Relaxed structures from a DFT study of these cases:
- an O vacancy with added 2 H near the interface of orthorhombic HfO2(100) on amorphous SiO2
- an O vacancy near the interface of orthorhombic HfO2(100) on amorphous SiO2

They can include metastable forms and reference structures, such as a clean host or a free molecule. Learned potentials proposed many of the starting structures, and made any amorphous part.

A periodic cell (Hf50O174Si37), relaxed in r2SCAN:
261
Lattice="11.2608 0 0 0.0512 11.2991 0 0 0 25.829" pbc="T T T"
O 11.129 10.214 0.01
O 6.67 1.075 0.1
O 2.858 6.01 0.091
O 9.239 1.878 0.24
O 4.92 7.64 0.212
O 0.327 6.759 0.283
O 7.218 8.842 0.266
O 4.839 4.135 0.373
O 2.415 10.907 0.361
Hf 2.375 1.822 0.924
Hf 9.05 4.1 0.905
Hf 1.081 4.952 0.915
Hf 3.525 9.293 1.069
Hf 4.586 5.859 1.246
Hf 11.221 8.564 1.163
Hf 6.774 10.693 1.224
Hf 5.85 2.778 1.306
Hf 10.391 0.599 1.402
Hf 8.168 7.366 1.379
O 8.725 10.688 1.722
O 4.198 1.586 1.76
O 10.842 3.676 1.797
O 6.523 6.17 1.842
O 1.83 8.403 1.848
O 0.913 1.073 2.424
O 7.638 3.308 2.373
O 1.986 3.372 2.396
O 5.298 10.033 2.373
O 8.829 5.57 2.543
O 9.863 7.888 2.529
O 3.15 5.546 2.584
O 4.117 7.864 2.649
O 10.969 10.176 2.644
O 6.437 1.006 2.68
O 0.68 6.102 2.915
O 5.255 3.991 2.988
O 7.455 8.588 2.991
O 2.991 10.659 2.991
O 9.732 1.609 3.078
Hf 4.574 0.497 3.575
Hf 0.229 2.826 3.569
Hf 7.002 5.084 3.605
Hf 2.37 7.277 3.576
Hf 9.207 9.646 3.682
Hf 5.608 8.533 3.948
Hf 1.235 10.821 3.949
Hf 7.884 1.799 3.976
Hf 3.384 4.045 3.956
Hf 10.225 6.268 3.983
O 3.441 1.945 4.413
O 10.258 4.205 4.478
O 5.77 6.466 4.461
O 1.221 8.73 4.472
O 8.02 11.04 4.478
O 0.476 1.272 4.992
O 7.233 3.546 5.019
O 9.493 8.063 5.025
O 5.004 10.293 4.985
O 1.629 3.527 5.15
O 2.706 5.785 5.054
O 8.396 5.796 5.187
O 10.64 10.326 5.213
O 6.106 1.284 5.25
O 3.921 8.016 5.282
O 9.084 2.004 5.719
O 4.609 4.227 5.682
O 0.13 6.495 5.695
O 6.888 8.772 5.671
O 2.421 11.014 5.701
Hf 2.268 1.786 6.219
Hf 11.284 8.588 6.227
Hf 6.78 10.841 6.226
Hf 9.043 4.056 6.25
Hf 4.526 6.275 6.253
Hf 10.288 0.623 6.566
Hf 5.804 2.857 6.619
Hf 1.315 5.091 6.586
Hf 8.047 7.385 6.576
Hf 3.591 9.607 6.603
O 4.09 1.7 7.114
O 10.874 3.916 7.106
O 6.35 6.208 7.122
O 1.862 8.483 7.103
O 8.603 10.757 7.09
O 0.812 1.115 7.566
O 3.079 5.63 7.626
O 9.818 7.919 7.616
O 5.359 10.17 7.601
O 7.593 3.403 7.678
O 1.978 3.353 7.809
O 8.712 5.65 7.809
O 10.954 10.157 7.764
O 6.474 1.152 7.884
O 4.191 7.932 7.966
O 0.711 6.209 8.318
O 7.438 8.511 8.343
O 9.711 1.679 8.378
O 5.213 3.946 8.374
O 3.027 10.755 8.354
Hf 2.388 7.34 8.848
Hf 9.108 9.712 8.825
Hf 4.717 0.604 8.866
Hf 0.188 2.874 8.899
Hf 6.931 5.144 8.872
Hf 1.159 10.788 9.068
Hf 10.123 6.405 9.191
Hf 7.892 1.874 9.293
Hf 3.339 3.996 9.29
Hf 5.652 8.654 9.321
O 1.167 8.744 9.629
O 10.229 4.328 9.699
O 5.759 6.561 9.762
O 8.019 11.137 9.805
O 3.539 1.904 9.873
O 0.544 1.188 10.093
O 2.804 5.811 10.2
O 9.442 8.166 10.209
O 5.124 10.433 10.191
O 10.562 10.39 10.301
O 1.617 3.433 10.419
O 7.295 3.668 10.381
O 8.321 5.945 10.411
O 6.157 1.451 10.604
O 3.954 8.154 10.768
O 9.195 2.184 11.041
O 4.657 4.185 11.011
O 11.13 6.581 11.022
O 6.888 8.87 11.09
O 2.156 10.826 11.062
Hf 4.499 6.207 11.331
Hf 11.21 8.662 11.332
Hf 2.171 1.62 11.364
Hf 9.107 4.245 11.407
Hf 6.698 10.915 11.613
Hf 10.111 0.501 11.691
Hf 8.104 7.492 11.941
Hf 5.997 2.979 12.095
O 1.644 8.1 12.21
Hf 3.14 9.501 12.171
O 10.912 4.13 12.424
Hf 1.215 5.853 12.41
O 8.482 11.126 12.425
O 6.132 6.354 12.494
O 0.434 1.647 12.608
O 3.403 1.062 12.872
O 8.786 5.722 12.923
O 9.785 8.235 12.856
O 11.002 10.316 12.905
O 3.277 6.295 13.033
O 5 10.277 12.961
O 6.023 1.164 13.1
O 7.718 3.577 13.184
O 2.014 3.667 13.233
Si 0.441 3.092 13.345
O 4.659 3.475 13.535
Si 4.665 0.445 13.692
O 7.341 8.022 13.798
Si 10.308 9.301 13.991
O 0.604 6.068 14.055
Si 6.282 6.875 14.072
O 2.661 9.717 14.109
Si 8.152 4.863 14.16
Si 3.297 3.668 14.349
Si 3.431 6.526 14.676
O 11.166 2.856 14.799
O 6.853 5.558 14.832
O 4.893 7.235 14.777
O 0.275 8.752 14.856
O 9.151 9.669 15.056
O 3.322 5.021 15.233
O 4.586 0.609 15.321
Si 1.831 8.943 15.256
O 2.866 2.489 15.378
O 9.194 4.819 15.388
O 2.489 7.496 15.511
O 0.371 0.414 15.895
Si 11.115 1.926 16.104
Si 4.031 1.82 16.287
O 9.497 7.375 16.363
O 9.551 1.781 16.473
O 5.115 3.028 16.467
Si 9.154 8.963 16.534
Si 9.555 5.784 16.666
O 1.745 9.69 16.711
Si 0.468 10.602 17.103
O 0.655 2.746 17.244
O 10.944 5.203 17.26
O 7.71 9.142 17.299
O 10.349 9.747 17.325
O 7.51 3.029 17.376
Si 6.023 3.493 17.722
O 3.546 1.437 17.799
Si 8.797 2.204 17.828
O 8.542 5.516 17.883
O 6.025 5.073 18.108
Si 11.179 3.865 18.15
O 0.594 0.188 18.456
O 8.348 0.869 18.6
O 9.81 3.144 18.687
Si 7.041 8.878 18.776
Si 7.313 5.763 18.864
O 5.515 2.642 19
O 7.288 7.337 19.135
O 5.438 9.026 19.109
Si 4.148 1.829 19.28
O 0.838 4.236 19.4
O 1.365 6.864 19.649
O 0.744 9.386 19.819
O 7.774 9.895 19.795
Si 8.485 0.003 19.949
Si 0.335 10.927 19.942
O 4.516 0.473 20.054
O 7.5 5.068 20.312
O 10.055 11.02 20.329
O 3.274 2.687 20.366
Si 1.249 5.421 20.38
Si 1.592 8.226 20.498
O 3.141 8.685 20.483
Si 4.749 8.776 20.576
O 2.704 5.143 20.997
O 1.075 0.447 21.069
O 7.896 0.881 21.144
O 5.138 4.323 21.146
O 5.288 7.43 21.3
Si 3.623 3.904 21.417
Si 4.666 0.172 21.645
Si 6.642 4.625 21.607
O 0.199 5.537 21.612
O 5.181 9.933 21.637
O 0.946 8.013 21.981
O 7.315 3.281 22.178
Si 7.215 1.688 22.325
O 3.279 0.331 22.406
O 5.684 1.18 22.396
Si 1.715 0.641 22.524
O 6.546 5.753 22.774
Si 0.418 6.673 22.753
Si 5.509 7.001 22.847
O 3.454 3.65 23.017
O 1.449 2.131 23.1
O 4.113 6.683 23.59
O 10.328 6.767 23.628
O 1.184 10.884 23.62
O 8.024 1.372 23.702
O 6.198 8.195 23.725
O 1.613 6.296 23.754
Si 2.555 2.837 24.096
Si 2.833 6.971 24.585
O 3.332 1.723 24.949
O 2.67 8.494 25.103
Si 7.87 1.906 25.195
Si 10.126 6.422 25.214
Si 5.853 8.669 25.212
Si 1.112 11.057 25.207
O 1.875 3.567 25.442
O 10.621 4.774 25.463
O 7.393 3.41 25.558
O 5.178 10.096 25.584
O 0.56 1.228 25.727
O 8.577 5.874 25.768
O 9.619 7.964 25.813

A periodic cell (Hf50O174Si37), relaxed in r2SCAN:
261
Lattice="11.2608 0 0 0.0512 11.2991 0 0 0 25.829" pbc="T T T"
O 11.117 10.235 0.014
O 6.661 1.093 0.109
O 2.846 6.022 0.128
O 4.907 7.653 0.224
O 9.232 1.907 0.266
O 0.31 6.775 0.296
O 7.206 8.861 0.264
O 4.83 4.155 0.374
O 2.404 10.918 0.371
Hf 2.366 1.843 0.928
Hf 9.038 4.123 0.913
Hf 1.064 4.963 0.909
Hf 3.513 9.3 1.064
Hf 11.208 8.586 1.166
Hf 6.761 10.708 1.23
Hf 5.84 2.801 1.311
Hf 4.581 5.869 1.268
Hf 10.385 0.621 1.409
Hf 8.159 7.391 1.38
O 8.712 10.714 1.728
O 4.186 1.614 1.77
O 10.83 3.697 1.803
O 6.52 6.194 1.841
O 1.815 8.429 1.852
O 0.905 1.102 2.431
O 7.627 3.335 2.377
O 1.976 3.403 2.4
O 5.281 10.065 2.382
O 8.822 5.598 2.545
O 9.848 7.918 2.532
O 3.151 5.579 2.614
O 6.425 1.031 2.686
O 4.102 7.899 2.655
O 10.958 10.202 2.65
O 0.671 6.129 2.921
O 5.242 4.026 2.985
O 7.439 8.621 2.992
O 2.978 10.69 3.011
O 9.724 1.632 3.086
Hf 4.561 0.527 3.584
Hf 0.218 2.855 3.576
Hf 6.992 5.117 3.608
Hf 2.356 7.308 3.583
Hf 9.19 9.68 3.685
Hf 7.875 1.825 3.978
Hf 3.373 4.075 3.971
Hf 10.216 6.301 3.986
Hf 5.59 8.571 3.957
Hf 1.223 10.851 3.958
O 3.432 1.975 4.432
O 10.247 4.235 4.474
O 5.755 6.504 4.454
O 1.204 8.763 4.475
O 8.005 11.068 4.492
O 0.463 1.305 5.001
O 7.22 3.574 5.011
O 9.479 8.099 5.029
O 4.987 10.333 5.009
O 2.69 5.822 5.068
O 1.622 3.558 5.172
O 8.382 5.831 5.18
O 10.626 10.36 5.219
O 6.089 1.314 5.257
O 3.908 8.059 5.288
O 9.07 2.034 5.721
O 4.601 4.266 5.682
O 0.115 6.53 5.702
O 6.867 8.813 5.682
O 2.4 11.052 5.72
Hf 2.248 1.816 6.238
Hf 9.026 4.09 6.239
Hf 11.271 8.63 6.232
Hf 4.511 6.316 6.253
Hf 6.767 10.879 6.251
Hf 10.274 0.651 6.572
Hf 5.79 2.885 6.612
Hf 1.306 5.132 6.596
Hf 8.034 7.43 6.574
Hf 3.585 9.655 6.62
O 10.857 3.955 7.092
O 6.342 6.238 7.099
O 1.855 8.506 7.087
O 8.596 10.793 7.107
O 4.054 1.764 7.156
O 0.789 1.167 7.586
O 3.076 5.667 7.632
O 9.812 7.959 7.616
O 5.345 10.218 7.642
O 7.574 3.44 7.657
O 8.708 5.695 7.795
O 10.952 10.202 7.784
O 6.425 1.187 7.877
O 1.938 3.402 7.866
O 4.177 7.985 7.967
O 0.7 6.253 8.321
O 7.441 8.529 8.349
O 9.699 1.733 8.369
O 5.204 3.986 8.368
O 2.999 10.801 8.373
Hf 6.926 5.191 8.85
Hf 2.364 7.416 8.826
Hf 4.67 0.66 8.923
Hf 0.134 2.932 8.892
Hf 9.121 9.735 8.856
Hf 1.135 10.889 9.118
Hf 10.102 6.457 9.175
Hf 7.862 1.883 9.266
Hf 3.371 4.018 9.281
Hf 5.639 8.71 9.329
O 1.162 8.807 9.614
O 10.189 4.382 9.668
O 5.723 6.592 9.706
O 7.963 11.137 9.766
O 3.439 1.971 9.92
O 0.533 1.333 10.14
O 2.771 5.865 10.196
O 9.507 8.181 10.225
O 5.064 10.47 10.247
O 7.251 3.7 10.326
O 10.569 10.463 10.337
O 8.314 5.988 10.399
O 1.59 3.659 10.539
O 6.109 1.47 10.557
O 3.99 8.215 10.797
O 9.071 2.156 11.009
O 4.635 4.231 11.01
O 11.26 6.592 11.008
O 6.916 8.878 11.059
O 2.061 10.903 11.075
Hf 4.505 6.285 11.306
Hf 9.034 4.232 11.385
Hf 0.05 8.727 11.383
Hf 2.112 1.664 11.538
Hf 6.746 10.921 11.605
Hf 10.158 0.595 11.754
Hf 1.274 5.344 11.852
Hf 8.127 7.511 11.933
Hf 5.997 2.977 12.041
O 10.838 3.924 12.172
O 1.741 8.338 12.234
Hf 3.217 9.686 12.207
O 6.171 6.311 12.415
O 8.509 11.137 12.42
O 0.379 1.716 12.69
O 3.457 0.731 12.842
O 3.08 6.113 12.839
O 9.81 8.235 12.846
O 8.812 5.719 12.921
O 10.988 10.349 12.942
O 6.067 1.152 13.047
O 5.194 10.186 13.046
O 2.197 3.219 13.097
O 7.694 3.598 13.152
O 4.724 3.329 13.527
Si 0.452 3.357 13.476
Si 4.794 0.358 13.719
O 0.824 5.001 13.767
O 7.298 8.005 13.77
Si 6.226 6.857 13.989
Si 10.293 9.311 13.991
Si 8.118 4.879 14.143
O 2.764 9.699 14.182
Si 3.338 3.506 14.293
Si 3.303 6.38 14.462
O 4.742 7.166 14.504
O 11.097 2.791 14.831
O 6.8 5.568 14.793
O 0.273 8.704 14.801
O 3.337 4.906 15.093
O 9.147 9.63 15.081
Si 1.84 8.857 15.189
O 4.726 0.593 15.337
O 2.326 7.314 15.293
O 2.921 2.387 15.394
O 9.136 4.822 15.392
O 0.43 0.333 15.9
Si 11.125 1.834 16.105
Si 4.112 1.777 16.302
O 9.526 7.336 16.375
O 9.572 1.627 16.52
O 5.134 3.038 16.479
Si 9.183 8.925 16.559
Si 9.549 5.745 16.685
O 1.764 9.525 16.686
Si 0.542 10.507 17.091
O 10.944 5.118 17.212
O 0.659 2.656 17.259
O 7.547 3.042 17.308
O 7.749 9.102 17.342
O 10.393 9.701 17.333
Si 6.067 3.496 17.715
O 3.644 1.377 17.812
Si 8.781 2.159 17.812
O 8.586 5.511 17.945
Si 11.178 3.796 18.133
O 6.069 5.072 18.122
O 0.754 0.067 18.445
O 8.205 0.89 18.616
O 9.803 3.088 18.672
Si 7.072 8.859 18.82
Si 7.342 5.751 18.91
O 5.583 2.64 19.001
O 5.465 9.01 19.134
O 7.313 7.322 19.199
Si 4.228 1.807 19.287
O 0.81 4.207 19.392
O 1.343 6.834 19.656
O 7.805 9.884 19.832
Si 8.47 0.022 19.943
O 0.65 9.329 19.913
Si 0.362 10.901 19.926
O 4.612 0.47 20.084
O 10.076 11.128 20.199
O 3.317 2.659 20.348
O 7.519 5.042 20.351
Si 1.232 5.385 20.377
O 3.124 8.683 20.427
Si 1.585 8.191 20.512
Si 4.732 8.755 20.579
O 2.693 5.104 20.976
O 1.084 0.416 21.07
O 5.14 4.32 21.146
O 7.931 0.859 21.191
O 5.245 7.403 21.313
Si 3.63 3.881 21.404
Si 6.638 4.608 21.633
O 0.201 5.499 21.628
Si 4.687 0.15 21.674
O 5.146 9.896 21.663
O 1.022 7.949 22.022
O 7.294 3.259 22.211
O 3.287 0.348 22.401
Si 7.233 1.664 22.361
Si 1.719 0.637 22.522
O 5.715 1.122 22.457
O 6.53 5.743 22.793
Si 0.435 6.627 22.774
Si 5.487 6.986 22.861
O 3.457 3.632 23.006
O 1.443 2.129 23.094
O 4.096 6.665 23.612
O 10.335 6.769 23.629
O 1.192 10.888 23.628
O 8.055 1.371 23.733
O 6.176 8.187 23.732
O 1.605 6.232 23.802
Si 2.547 2.839 24.091
Si 2.819 6.958 24.606
O 3.319 1.728 24.954
O 2.651 8.487 25.104
Si 7.869 1.922 25.215
Si 10.116 6.44 25.217
Si 5.839 8.677 25.215
Si 1.105 11.073 25.212
O 1.868 3.579 25.435
O 10.608 4.788 25.465
O 7.384 3.427 25.563
O 5.164 10.106 25.585
O 0.553 1.245 25.73
O 8.567 5.896 25.771
O 9.61 7.985 25.81
